When tetragonal Cs₂MoCl₆ (caesium hexachloromolybdate(IV)) (I4/mmm) is calculated with r2SCAN+rVV10, the theoretical band-gap energy is 0.29 eV.
When rhombohedral Li₃P₇ (trilithium heptaphosphide) (R3c) is calculated with HSE06, the theoretical band-gap energy is 2.52 eV.
We ran HSE06 on monoclinic FeVO₃(OH) (Cc) and found that its theoretical band-gap energy is 2.72 eV.
When orthorhombic NdSeS (Immm) is calculated with HSE06 (remark: 4f levels left out), the theoretical band-gap energy is 1.64 eV.